Calculated properties

* tetragonal AuKSe2 [P4/mbm, #127]: M08-SO computed lowest direct bandgap 4.022 eV
* orthorhombic SnPb2S3 [Immm, #71], biaxial ε_∥ = +1.5%, (010) plane: AM05 (remark: doubtful: the gap is so narrow that the bands may be crossed or inverted) computed lowest direct bandgap 0.087 eV
* trigonal YLu3O6 [P3m1, #156], cell parameters taken from La3YO6: DFT-HSE06 computed lowest direct bandgap 4.450 eV
* orthorhombic silicon disulfide [C2221, #20]: DFT-HSE06 computed lowest direct bandgap 3.826 eV